Task: estimate the HSE06 result for a near-interface arsenic vacancy at the Al2O3/In0.5Ga0.5As(001) interface with cation termination ((2 Ga, 2 In)-coordinated site in In0.5Ga0.5As, d = 4.8 Å from interface 2, lower cation-terminated (001) face in contact with Al2O3) (remark: one site in one model; one charge is only metastable; the defect moves or rebonds away from this site; includes a wider rearrangement of the stack; not converged with the cell's size; this method missed its lab check).
Answer: E_t − E_v (-2/-3), In0.5Ga0.5As 1.02 eV, distance below the In0.5Ga0.5As CBM of the Fermi level at which charge states -2 and -3 have equal formation energy -0.50 eV, trap energy E_T − E_V for the -2/-3 transition, with respect to the a-Al2O3 valence band 2.92 eV and E_c − E(-2/-3), amorphous Al2O3 2.52 eV